Formula & Space group & System & Theory & Remark & Result \\
\hline
Ga$_{2}$AlAs$_{3}$ & Cm & under uniaxial strain of -1.5% in the [100] direction & GFN1-xTB (tight binding) & - & strain energy 1.294 meV atom⁻¹; axial stress under uniaxial loading (tensile positive) -1.182 GPa \\
Ru4GeSi3 & R3 & -0.75% uniaxial strain along [0001] & MACE-MPA-0 (machine-learned potential) & - & strain energy 0.770 meV atom⁻¹; axial stress under uniaxial loading (tensile positive) -2.457 GPa \\
MgZn2O3 & Imm2 & +1.6% biaxial strain in the (001) plane & DFT-LDA & - & strain energy 1.505 meV atom⁻¹; direction-averaged in-plane stress σ$_{ip}$ (positive for tension) 1.238 GPa \\
ordered W$_{0.5}$Mo$_{0.5}$Se$_{1.75}$Te$_{0.25}$ & Cm & +1.5% biaxial strain parallel to (100), zero out-of-plane strain & GFN1-xTB (tight binding) & doubtful: it relaxed to a cell whose proportions differ from the given one's by over 8% & strain energy 4.426 meV atom⁻¹; direction-averaged in-plane stress σ$_{ip}$ (positive for tension) 2.386 GPa \\
Pb$_{4}$C$_{3}$Ge & P$\bar{4}$m2 & +2% biaxial strain parallel to (001), zero out-of-plane strain & SevenNet-0 (machine-learned potential) & doubtful: it relaxed to a cell whose proportions differ from the given one's by over 8% & strain energy 7.250 meV atom⁻¹; direction-averaged in-plane stress σ$_{ip}$ (positive for tension) 2.527 GPa \\
AgCu & P3m1 & -2.25% biaxial strain in the (11-20) plane, other dimensions held & PET-OMAD-S (machine-learned potential) & - & strain energy 13.73 meV atom⁻¹; direction-averaged in-plane stress σ$_{ip}$ (positive for tension) -7.303 GPa \\
Ba2YCu3O8 & P4/mmm & +1.5% biaxial strain in the (100) plane, other dimensions held & PET-OMat-S (machine-learned potential) & - & strain energy 4.442 meV atom⁻¹; direction-averaged in-plane stress σ$_{ip}$ (positive for tension) 3.578 GPa \\
Ga2Al3Sb5 & Cm & -1.5% biaxial strain in the (001) plane & PET-OMat-S (machine-learned potential) & - & strain energy 3.893 meV atom⁻¹; direction-averaged in-plane stress σ$_{ip}$ (positive for tension) -1.392 GPa \\
ordered Ba$_{0.5}$Sr$_{0.5}$TiO$_{3}$ & R3m & ε$_{biax}$ = +1.5% in the (0001) plane & rigid-ion Morse (force field) & doubtful & strain energy 6.375 meV atom⁻¹; direction-averaged in-plane stress σ$_{ip}$ (positive for tension) 5.316 GPa \\
Cr$_{2}$Tl & I4/mmm & ε$_{biax}$ = +3% in the (001) plane & PET-MAD-S 1.6 (machine-learned potential) & - & strain energy 16.86 meV atom⁻¹; direction-averaged in-plane stress σ$_{ip}$ (positive for tension) 6.344 GPa \\
ordered Si$_{0.5}$Ge$_{0.25}$Sn$_{0.25}$ & P$\bar{4}$m2 & ε$_{biax}$ = -1% in the (001) plane & revPBE & - & strain energy 1.854 meV atom⁻¹; direction-averaged in-plane stress σ$_{ip}$ (positive for tension) -1.184 GPa \\
ordered Sn$_{1.5}$Ge$_{0.5}$SiN$_{4}$ & Pm & ε$_{biax}$ = -1.5% in the (001) plane & DFT (PBEsol) & - & strain energy 4.307 meV atom⁻¹; direction-averaged in-plane stress σ$_{ip}$ (positive for tension) -3.325 GPa \\
Ti$_{2}$VTa$_{2}$C$_{5}$ & R$\bar{3}$m & +1.5% biaxial strain parallel to (0001), zero out-of-plane strain & PET-MAD-S 1.6 (machine-learned potential) & - & strain energy 7.785 meV atom⁻¹; direction-averaged in-plane stress σ$_{ip}$ (positive for tension) 7.833 GPa \\
TiO2 & P3221 & +2.4% biaxial strain in the (0001) plane & HSE03 & doubtful: it includes the strain energy of another functional's geometry & strain energy 8.171 meV atom⁻¹ \\
InGaO3 & R-3 & +1.6% uniaxial strain along [0001], other dimensions held & DFT (PBEsol) & - & strain energy 1.705 meV atom⁻¹; axial stress under uniaxial loading (tensile positive) 4.282 GPa \\
MgZnO2 & R3m & +2.4% biaxial strain in the (0001) plane, other dimensions held & DFT (PBEsol) & - & strain energy 12.37 meV atom⁻¹; direction-averaged in-plane stress σ$_{ip}$ (positive for tension) 6.930 GPa \\
WO$_{3}$ & Pm$\bar{3}$m & under uniaxial strain of -3% in the [111] direction & DFT (PBE) & - & strain energy 7.404 meV atom⁻¹; axial stress under uniaxial loading (tensile positive) -5.527 GPa \\
Nb$_{2}$MoReSeS$_{7}$ & - & two-dimensional (2D) nanosheet, -1.5% in-plane biaxial strain & PET-MAD-S 1.6 (machine-learned potential) & - & strain energy 6.136 meV atom⁻¹; average in-plane stress (tensile positive) -2.139 N/m \\
MgTiS$_{3}$ & P1 & under +1.5% shear between [100] and [010] & r2SCAN meta-GGA & - & strain energy 0.422 meV atom⁻¹; σ$_{shear}$ 0.431 GPa \\
Fe2Co3Ga & P4/mmm & +3% biaxial strain in the (100) plane & PET-OMat-S (machine-learned potential) & - & strain energy 13.26 meV atom⁻¹; direction-averaged in-plane stress σ$_{ip}$ (positive for tension) 6.095 GPa \\
ordered Cd$_{1.5}$Zn$_{1.5}$CTe & Cmm2 & ε$_{biax}$ = +3.6% in the (001) plane & DFT (PBE) & - & strain energy 17.02 meV atom⁻¹; direction-averaged in-plane stress σ$_{ip}$ (positive for tension) 3.429 GPa \\
ordered Ge$_{0.4}$Si$_{0.6}$ & R3m & ε$_{biax}$ = -2.4% in the (0001) plane & GFN1-xTB (tight binding) & - & strain energy 14.16 meV atom⁻¹; direction-averaged in-plane stress σ$_{ip}$ (positive for tension) -4.315 GPa \\
Ta2O5 & Cm & +4.5% shear strain between [010] and [001] & r2SCAN meta-GGA & - & strain energy 4.962 meV atom⁻¹; σ$_{shear}$ 2.710 GPa \\
ordered In$_{0.5}$Ga$_{0.5}$AlSe$_{3}$ & R3 & ε$_{biax}$ = +1.2% in the (0001) plane & PET-OMat-S (machine-learned potential) & - & strain energy 2.668 meV atom⁻¹; direction-averaged in-plane stress σ$_{ip}$ (positive for tension) 1.539 GPa \\